Computed values

* loss of one H atom from adsorbed CH₃OH to the Ru(10-11) surface, leaving CH₃O* and H*: harmonic transition-state theory on optB88-vdW//rev-vdW-DF2 (remark: the same calculation in rev-vdW-DF2 missed its lab check on barriers) log10(k1/s⁻¹), forward step, T = 200 °C 8.7, log10(k1/s⁻¹), forward step, T = 300 °C 9.4, log10(k1/s⁻¹), forward step, T = 400 °C 9.9, log10 kb (s⁻¹ per site, unit coverages) at 300 °C 1.4, log10 of the probability of reaction per surface impingement from the gas at 300 °C -0.1
* loss of one F atom from adsorbed MoF₆ to the Mo(111) surface, leaving MoF₅* and F*: harmonic transition-state theory on r²SCAN+rVV10//rev-vdW-DF2 (remark: the same calculation in rev-vdW-DF2 missed its lab check on barriers; the saddle is mainly another motion than the bond's breaking) log10(k1/s⁻¹), forward step, T = 200 °C 13.0, log10(k1/s⁻¹), forward step, T = 300 °C 12.9, log10(k1/s⁻¹), forward step, T = 400 °C 12.7, log10 kb (s⁻¹ per site, unit coverages) at 300 °C -6.2, log10 of the probability of reaction per surface impingement from the gas at 300 °C 0.0